DFT results

Task: estimate the DFT-r2SCAN result for Rb2Cu9S6 in Pm, No. 6.
Answer: formation energy -0.5 eV/atom

Q: What does r2SCAN+rVV10 give for LiPaO3 in I41/amd, No. 141?
A: The formation energy is -3.4 eV/atom.

Q: What does r2SCAN+rVV10 give for ZrTiSi in I4/mmm, No. 139?
A: The formation energy is -0.8 eV/atom.

Q: What does DFT-r2SCAN give for Ca2CuGaC6 in P-6m2, No. 187?
A: The formation energy is -0.2 eV/atom.

Task: estimate the r2SCAN+rVV10 result for Ce4B2C3N in Amm2, No. 38.
Answer: formation energy -0.7 eV/atom

Q: What does DFT-r2SCAN give for CaScMg2Si2 in Pmn21?
A: The formation energy is -0.5 eV/atom.

Task: estimate the DFT-r2SCAN result for ZrCoSn in P-62m.
Answer: formation energy -0.4 eV/atom

Task: estimate the HSE06+D3 result for KLiNb2O6 in P4mm.
Answer: formation energy -2.6 eV/atom

Q: What does r2SCAN+rVV10 give for marcasite FeTe2?
A: The formation energy is -0.1 eV/atom.
Experimentally, it has a formation enthalpy of -17.2 kcal/mol, or -0.249 eV/atom (298 K).

Task: estimate the r2SCAN+rVV10 result for Hf2Se in C2/m, No. 12.
Answer: formation energy -0.8 eV/atom

Q: What does DFT-r2SCAN give for MgV2B5 in R-3m, No. 166?
A: The formation energy is -0.6 eV/atom.

Q: What does r2SCAN+rVV10 give for BaZnSbF in P4/nmm, No. 129?
A: The formation energy is -2.0 eV/atom.

Q: What does DFT-r2SCAN give for TiNbSi3Sb in Cmcm, No. 63?
A: The formation energy is -0.5 eV/atom.

Task: estimate the HSE06+D3 result for CuAu-ordered CuAlSe2 in P-4m2.
Answer: formation energy -0.7 eV/atom

Task: estimate the DFT-r2SCAN result for Be4B in P4/nmm, No. 129.
Answer: formation energy 0.0 eV/atom
Measurements on Be4B (P4/nmm) find a formation enthalpy of -18.8 kcal/mol (298 K).

Task: estimate the DFT-r2SCAN result for CsCu4TeSe2 in P4/nmm, No. 129.
Answer: formation energy -0.4 eV/atom